Computed values

ordered GaTe0.5Se0.5 (space group No. 186), atomically thin sheet, 1 layer by revTPSS (remark: doubtful) -> ionisation energy 5.2 eV
Pb4SnSeTe4 (space group No. 160), (11-20) face, 6.8 Å film by PBEsol -> ionisation energy 4.5 eV
cubic TiS2 (space group No. 227), (001) face, 9.8 Å film by HSE06 -> ionisation energy 6.4 eV
HfSn3Se2S6, sheet by r²SCAN -> ionisation energy 6.7 eV
AlBN2, atomically thin sheet by PBE+D3(BJ) -> ionisation energy 5.2 eV
Ga3NAs2 (space group No. 44), (100) face, 5.7 Å film by r²SCAN -> ionisation energy 5.4 eV
ZnWO4 (space group No. 13), (001) face, 7.5 Å film by PBEsol -> ionisation energy 7.6 eV
Al2O3 (space group No. 160), (11-20) face, 6.1 Å film by HSE06@PBE -> ionisation energy 8.0 eV
ordered Mg0.5Zn0.5O (space group No. 156), (11-20) face, 9.9 Å film by LDA -> ionisation energy 6.1 eV
In4TeSeS2 (space group Cm), sheet, 2 layers by r2SCAN+rVV10 (remark: doubtful) -> ionisation energy 6.1 eV
orthorhombic CrVO4 (space group No. 63), (110) face, 9.3 Å film by PBE -> ionisation energy 5.0 eV
ordered GaTe0.25Se0.75 (space group No. 10), atomically thin sheet, 2 layers by LDA -> ionisation energy 5.6 eV